| crystal | space group | case | method | remark | isotropic ⁵⁷Fe hyperfine coupling constant A_iso [MHz] | ⁵⁷Fe dipolar hyperfine parameter A_dip (A∥ = A_iso + 2A_dip) [MHz] |
|---|---|---|---|---|---|---|
| HfSiO4 | #141 | Fe substitutional on Hf (FeHf), charge -1, spin 5/2, about D2d symmetry, nucleus: Fe with 8 O at 2.07 to 2.32 Å, part of the defect and with the most spin | HSE06 hybrid DFT | transition-metal guests' couplings missed their lab check; the orbital term is left out, and may be large | -22.2 | -0.17 |